First-principles data

## Sc2Si in I4/mcm, tetragonal
DFT-r2SCAN results
formation energy: -0.60 eV per atom

## LiCoSi in Pnma, orthorhombic
DFT-r2SCAN results
formation energy: -0.21 eV per atom

## MgRu2Se5 in P6_3/mmc, hexagonal
r²SCAN+rVV10 results
formation energy: -0.41 eV per atom

## La3HfPt4PbBi3 in P-43m, cubic
DFT-r2SCAN results
formation energy: -1.04 eV per atom

## SrMn3HfN5 in P4/nmm
DFT-r2SCAN results
formation energy: -0.98 eV per atom

## InSiS in R3m, rhombohedral
r²SCAN+rVV10 results
formation energy: -0.37 eV per atom

## Ba2NiGe2P5 in C2/m, monoclinic
DFT-r2SCAN results
formation energy: -0.58 eV per atom

## MnZn3 in P6_3/mmc, hexagonal
DFT-r2SCAN results
formation energy: -0.10 eV per atom

## CuCd2O3 in Immm, orthorhombic
r²SCAN+U results
formation energy: -1.05 eV per atom

## Mg3SiPN5 in P63mc
r²SCAN+rVV10 results
formation energy: -1.00 eV per atom

## Sr3Mo2Al3 in Amm2, orthorhombic
DFT-r2SCAN results
formation energy: -0.14 eV per atom

## NaIn2Bi in Pmma
r²SCAN+rVV10 results
formation energy: -0.16 eV per atom